Calculated properties

1. cubic Hf3N4, arsenic substitutional on nitrogen (As_N), 1/16 substitution: DFT (r2SCAN) length of lattice vector a 6.962 Å, relative change in volume per atom 11.64 %
2. HfTiCu (1 1 0) surface in P4/nmm, 4.3 Å thin film: DFT-PBEsol WF 4.07 eV